Calculated properties

NO on Al-terminated Ni2Al3(10-11) was studied in RPBE//rev-vdW-DF2 (remark: the same calculation in rev-vdW-DF2 missed its lab check on binding energies), where its ΔG of adsorption at 200 °C and a pressure of 10 Pa, harmonic adsorbate model equals -2.03 eV, its ΔG of adsorption at 300 °C and a pressure of 10 Pa, harmonic adsorbate model equals -1.76 eV and its ΔG of adsorption at 400 °C and a pressure of 10 Pa, harmonic adsorbate model equals -1.50 eV.